Simulation summary

An H atom (neighbours Zn at 1.82 Å (which has 3 O), In at 1.95 Å (4 O), In at 2.17 Å (5 O); nearest O at 2.73 and 2.76 Å) at an O vacancy holding two H (charge +1; as two H on metals; the missing O was bonded to 2 In and 2 Zn; nearest metals Zn at 1.9 Å, In at 2.1 Å, In at 2.3 Å, Zn at 3.0 Å and Zn at 3.4 Å) in a-In-Zn-O (cation ratio In:Zn = 1:2) was studied in LAK on r2SCAN geometries (remark: a learned potential made the glass; this form is never the stable one in HSE06), where its integrated s spin density within the atom's PAW sphere equals 0.005 electrons.

A free-standing 0.56 nm diameter [111] nanowire of RuSi in Pm-3m (10 atoms per repeat, as Ru5Si5) was studied in RPBE on rescaled r2SCAN geometries (remark: not checked against measurements), where its excess energy with respect to bulk at 0 K equals 1.126 eV atom⁻¹ and its effective surface energy γ_eff at 0 K (excess energy per nominal area) equals 1.99 J/m².

Within harmonic transition-state theory on optB88-vdW//rev-vdW-DF2, the decomposition step of surface-bound cyclic C(CHCH3)CHCH(O)CHCHCH to cyclic C(CHCH2)CHCH(O)CHCHCH plus adsorbed H on Mo(111) (remark: the same calculation in rev-vdW-DF2 missed its lab check on barriers) is found to have a log10(kf/s⁻¹) at 200 °C of 10.0, a log10(kf/s⁻¹) at 300 °C of 10.6, a log10(kf/s⁻¹) at 400 °C of 11.0 and a log10(k_rev/s⁻¹) at 300 °C, per site at unit coverages of 6.3.

Within LAK, Li2CdSn in Fm-3m (r2SCAN structure) (remark: the lattice has imaginary phonons at 295 K in one or more functionals) is found to have a product of bulk resistivity and electron mean free path, ρ₀λ, for constant mean free path of 13.1 ×10⁻¹⁶ Ω m².

A missing O atom paired with antisite N on the O sublattice in sinoite (Si2N2O) (charge 0, spin 1/2, about Cs symmetry, nucleus: Si with 1 O at 1.62 Å and 3 N at 1.72 to 1.73 Å, 3.85 Å from the atom with the most spin, mean of 2 alike) was studied in r2SCAN on HSE06 geometries (remark: the isotropic part lacks core polarization), where its A_iso(²⁹Si) equals 1.75 MHz and its ²⁹Si anisotropic hyperfine parameter b (with A∥ = a + 2b) equals -0.32 MHz.

A missing O atom in rutile TiO2 (charge +1, spin 1/2, about Cs symmetry, nucleus: Ti with 5 O at 1.75 to 1.98 Å, 2.84 Å from the atom with the most spin) was studied in HSE06 hybrid DFT (remark: the defect's images may have set the spin's place; its structure isn't quite that of the measured centre), where its net unpaired spin inside the atomic Voronoi polyhedron equals 0.061 electrons, its PAW-sphere s spin population of the atom equals 0.002 electrons and its Nd↑ − Nd↓ in the atom's PAW sphere equals 0.058 electrons.

Within ωB97M-V/SMD//B3LYP-D4, the aqueous oxidation of the Si-Si bond of SiH2(SiH3)-SiH3 (a cluster model of silicon) by H2O2 (3 further explicit waters, etchant at 1 mol/L, multistep oxidation) (remark: this method missed its lab check) is found to have a Δ‡G at 25 °C (greatest increase from the reactants or any preceding local minimum) of 134.6 kJ/mol, a log10 of the per-bond transition state theory rate in s⁻¹ at 25 °C in 1 M etchant of -10.8 and an Eyring log(k2/M⁻¹ s⁻¹) per bond at 25 °C and infinite dilution of -10.8.

Within DD-PBE0 on HSE06 geometries, Al at an interstitial site in Si-I (charge +2, spin 1/2, about Td symmetry, nucleus: Si with 4 Si at 2.35 to 2.36 Å, 4.54 Å from the atom with the most spin, mean of 12 alike) (remark: the isotropic part lacks core polarization) is found to have an A_iso(²⁹Si) of -2.65 MHz and a ²⁹Si anisotropic hyperfine parameter b (with A∥ = a + 2b) of -0.94 MHz.

Fe on Ga's site in zinc-blende GaP in F-43m was studied in r2SCAN with HSE06 band edges (remark: such peaks were too low in GaN; this method missed its lab check on levels), where its peak photon energy emitted if electron capture by the 0 charge state is radiative equals 1.15 eV.

Within G₀W₀@r2SCAN + r2SCAN relaxation energies, Pt on Si's site in alpha-quartz SiO2 in P3221 (remark: spin-orbit coupling matters here, and is left out; less sure for a partly filled d or f shell; a charge may not be stable; an unsure finite-size correction; the carriers may be the host's own; the host's gap may be too narrow; a doubtful quasiparticle; not converged with the cell's size; not checked against measurements) is found to have a (2+/+) charge transition level above the VBM of 0.56 eV.

Within r2SCAN meta-GGA, Na-substituted wurtzite ZnO, 4.17% on cation sites, with 2.08% of O sites vacant to compensate (unstressed, disorder represented by a single Zn46Na2O47 quasirandom cell) (remark: not checked against measurements) is found to have a static dielectric tensor component ε11 = ε22 at constant strain (3 ∥ c) of 8.64 and a clamped static relative permittivity along the c axis of 9.63.

MeCpH adsorbed on Ir(111) (MeCpH: 1-methylcyclopentadiene) was studied in rev-vdW-DF2, where its nearest surface Ir distance from adsorbate C equals 2.13 angstrom and its maximum C-C bond length within the adsorbate equals 1.53 angstrom.

the intermediate in the aqueous cleavage of the Si-O bond of Si(OH)3-OSiH3 (a cluster model of SiO2) by acid hydrolysis with H3O⁺ (2 further explicit waters, etchant at 1 mol/L, associative path; at this point: adduct) was studied in ωB97M-V/SMD//B3LYP-D4, where its Si–O(leaving group) Wiberg bond index equals 0.41, its IAO-derived charge of the silicon center equals 1.90 e and its net atomic charge of the leaving O from IAO population analysis equals -0.84 e.

a-InZnO_x (In:Zn = 2:1) was studied in r2SCAN meta-GGA (remark: a learned potential made the glass; not checked against measurements), where its mean effective mass of electrons equals 0.191 m_e.

Within r2SCAN molecular dynamics, one impact of a neutral 5 eV F atom on bare Cu(111) (incident along the normal, aimed at a point 0.1 Å from the highest Cu atom, on a line that passes 0.10 Å from Cu at the top and 1.36 Å from Cu 2.1 Å below the top, slab at 0 K) (remark: not checked against measurements; an atom too slow to escape was removed all the same; one trajectory, not a mean) is found to have a number of slab bonds that remain broken of 0.00.

Within scalar-relativistic ωB97M-V, an isolated pair of neutral Al and Au atoms (lowest electronic state found, head-on collision, by centre-of-mass energy) (remark: not checked against measurements) is found to have an apsis of the collision at 1 eV of 1.757 angstrom, an apsis of the collision at 3 eV of 1.679 angstrom, an apsis of the collision at 10 eV of 1.515 angstrom, an apsis of the collision at 30 eV of 1.304 angstrom, an apsis of the collision at 100 eV of 1.046 angstrom and an apsis of the collision at 300 eV of 0.805 angstrom.

Within HSE06 on r2SCAN geometries, an In atom (bonded to 5 O; 3.58 Å from the defect) at interstitial H (charge -1; as H on metal; nearest metals In at 1.9 Å, In at 1.9 Å, Zn at 3.5 Å, Zn at 3.5 Å and In at 3.6 Å) in a-InGaZnO (In:Ga:Zn = 4:2:3) (remark: such values missed their lab check, which had only other elements; a learned potential made the glass; usually not the lowest form at this charge; includes a lasting rearrangement of the glass) is found to have a ¹¹⁵In C_Q of 345 MHz.

Within r2SCAN+rVV10, Si-doped wurtzite Al0.67Sc0.33N with Si on 12.5% of cation sites and charge-compensating vacancies on 4.17% of cation sites (unstressed single-domain crystal, disorder represented by a single Al24Sc16Si6N48 quasirandom cell) (remark: this method missed its lab check) is found to have a d33 piezoelectric coefficient of 15.4 pm/V, a d31 piezoelectric coefficient of -5.5 pm/V, a d15 piezoelectric coefficient of -3.0 pm/V and a d33,f (clamped film, along c) of 9.65 pm/V.

Within HSE06 + Boltzmann transport with a constant mean free path, Sr3Hg2 in P4/mbm, no. 127 (relaxed using the r2SCAN functional) (remark: the same calculation in r2SCAN missed its lab check; a lower, magnetic state may exist; the mean Hall coefficient's sign depends on the scattering that is assumed) is found to have an ordinary Hall coefficient for B ∥ a and ωcτ ≪ 1 at 295 K (RH < 0 for electrons) of -4.12 ×10⁻¹⁰ m³/C, an ordinary part of the weak-field Hall coefficient at 295 K for H//c (RH < 0 if electron-like) of 2.58 ×10⁻¹⁰ m³/C and a low-field ordinary Hall constant at 295 K, averaged over field directions (positive if hole-like) of -1.89 ×10⁻¹⁰ m³/C.

An O atom (bonded to 1 Ga and 3 Zn; 3.75 Å from the defect) at an O vacancy (charge +2; the missing O was bonded to 1 In, 1 Ga and 2 Zn; nearest metals Zn at 2.1 Å, In at 2.2 Å, Zn at 2.3 Å, Ga at 2.6 Å and Ga at 3.6 Å) in InGaZnO4 quenched into the amorphous state at 3 K ps⁻¹ was studied in LAK on r2SCAN geometries (remark: such values missed their lab check; a learned potential made the glass; includes a lasting rearrangement of the glass), where its ¹⁷O quadrupolar coupling constant C_Q equals 1.85 MHz.

The reaction [C6H6N]* + TiCl4 → Cl* + [C6H6N]TiCl3 at a full inhibitor layer of aniline (bound by aniline → C6H6N* + ½ H2; 4.5 per nm²) on clean TiN(100) (slab cell with a surface area of 1.78 nm²) was studied in rev-vdW-DF2//r2SCAN+rVV10 (remark: not checked against measurements; from a constrained structure, not a true saddle; the true top may be higher), where its saddle-point energy relative to the isolated reactants equals 2.33 eV.

Within BEEF-vdW on rescaled rev-vdW-DF2 geometries, Ga in place of one Co atom 4.1 Å below the Al/Co-terminated CoAl(110) surface (remark: the same calculation in rev-vdW-DF2 missed its lab check on pure metals) is found to have a substitutional formation energy E_f (μ_Ga from gaseous GaH3 minus 3/2 H2, μ_Co from ferromagnetic solid Co) of 0.75 eV.

Within r2SCAN+rVV10, W(NtBu)2(NMe2)2 adsorbed on bare monoclinic HfO2(-111) (molecular adsorption, coverage 0.57 nm⁻²) (remark: not checked against measurements) is found to have an adsorption energy, negative when adsorption is favourable of -3.07 eV.

the gas-phase reaction Sc(hfac)3 → Sc(hfac)2 + hfac (hfac: hexafluoroacetylacetonato) was studied in PBE0-D3(BJ), where its Sc-O bond distance to the departing ligand in the reactant complex equals 2.088 angstrom, its cumulative Wiberg-Mayer bond order of the leaving ligand to the remaining fragment equals 0.83, its net Bader charge on the leaving group in the reactant equals -0.74 e and its unrelaxed electronic dissociation energy equals 573 kJ/mol.

Within r2SCAN-D4/SMD//B3LYP-D4, Si-Si oxidation by HO2⁻(aq) at SiH2-Si (edge of H-passivated Si10 cage, Si(100) cluster model) (3 extra explicit H2O, [etchant] = 1 M, multistep oxidation pathway) (remark: this method missed its lab check) is found to have a Δ‡G at 25 °C (greatest increase from the reactants or any preceding local minimum) of 31.9 kJ/mol and a log10 of the per-bond transition state theory rate in s⁻¹ at 25 °C in 1 M etchant of 7.2.

the aqueous reaction CH3C(O)OOH + SiH2F2 → CH3COOH + SiHF2(OH) (undissociated molecules at 1 mol/L in pure water, no explicit solvent) was studied in LC-ωPBE-D3(BJ)/SMD//B3LYP-D4 (remark: checked against only a few measurements), where its free-energy change ΔG from reactants to products at 25 °C equals -458.4 kJ/mol.

Y3Ir in Pnma (r2SCAN structure, axes c < a < b) was studied in HSE06 hybrid DFT, where its ballistic conductance per unit area across the (001) plane equals 0.248 ×10¹⁵ S/m², its ballistic conductance per unit area across the (100) plane equals 0.193 ×10¹⁵ S/m², its ballistic conductance per unit area across the (010) plane equals 0.218 ×10¹⁵ S/m², its ballistic conductance per unit area across the (110) plane equals 0.202 ×10¹⁵ S/m², its ballistic conductance per unit area across the (101) plane equals 0.225 ×10¹⁵ S/m² and its ballistic conductance per unit area across the (011) plane equals 0.244 ×10¹⁵ S/m².

Shear displacement of 1/2[1-10] across the (110) slip plane in AlSb in F-43m, no. 216 was studied in PBEsol on r2SCAN geometries (remark: not checked against measurements), where its unstable stacking energy, atoms relaxed only perpendicular to the fault plane equals 1059 mJ/m².

the F-43m phase of SiGe with Tl-for-Ge substitution at 6.25% of the Ge positions (doping level 1.5×10²¹ cm⁻³) (periodically doped ordered alloy, neutral impurities, r2SCAN cell parameters from before doping, excluding SOC) was studied in HSE06 on r2SCAN geometries (remark: not checked against measurements), where its valence band edge shift due to doping (lowest split component) equals -0.977 eV, its spectral weight w of the lowest-lying state split from the VB edge equals 12 %, its energy of the second-lowest VBM-derived level in the doped crystal relative to the undoped VBM equals 0.311 eV and its spectral weight of the second-lowest VBM-derived level equals 86 %.

Si at an interstitial site in wurtzite GaN in P63mc, no. 186 (under the most favourable growth conditions for the dopant, Δμ_Si = -1.24 eV relative to the elemental phase) was studied in r2SCAN with HSE06 band edges (remark: a lower state may be missing; not checked against measurements), where its E_form at the VBM (q = +2) equals 3.51 eV, its E_form at the VBM (q = 0) equals 9.22 eV and its formation energy with the Fermi level at midgap equals 6.72 eV.

Within rev-vdW-DF2, the reaction Ru(PhEt)(chd)* + O* → Ru(PhEt)* + cyclo[CH(O)CH2CH2CHCHCH]* on Ru(0001) (PhEt: ethylbenzene, chd: 1,3-cyclohexadiene) (remark: this method missed its lab check; the path may rise further; only an estimate, as no saddle converged) is found to have an activation energy relative to the separately adsorbed reactants of 1.12 eV.

Within PBEsol ΔSCF on r2SCAN+rVV10 geometries, a Cl atom (bonded to Al of the surface; one of 2 alike) of reacted SiCl4 (split into Cl2Si (on O) and 2 × Cl (on Al)) on bare, unpassivated amorphous Al2O3 (coverage 0.90 × 10¹⁴ cm⁻²) (remark: not checked against measurements; one small patch, and a learned potential made the glass; other products may be lower) is found to have an EB(Cl 2p3/2) − EB(Cl 2p3/2, Cl bonded to Si in SiCl4 gas) of -2.23 eV.